According to hybrid DFT (HSE06), an O dopant on a P site in BaSi7P10 in P1, triclinic (1a position with (x, y, z) = (0.54, 0.17, 0.91)) has a (+/0) defect level above the top of the valence band of 1.35 eV and a (+/0) defect level below the bottom of the conduction band of 0.03 eV.
According to DFT (r2SCAN), the (103) surface of La2Y2Sn2O in I4/mmm (ending in half a plane of Y over La) has a surface relaxation Δz of the outer Y atoms (relative to the slab center, outward positive) of -0.15 angstrom.
At the r²SCAN with HSE06 band edges level, the Ba self-interstitial in Ba2Ge in Pnma, orthorhombic (Δμ at the growth limit of lowest defect ΔHf) (remark: further charges may be stable) shows a defect formation energy at mid-gap of 1.61 eV.
According to r²SCAN+rVV10 with HSE06 band edges, an In dopant on a Cd site in HgCd3Te4 in I-42m, tetragonal (Wyckoff site 2b, x = 0, y = 0, z = 0.5) has a (+/0) defect level above the top of the valence band of 1.14 eV and a (+/0) defect level below the bottom of the conduction band of 0.01 eV.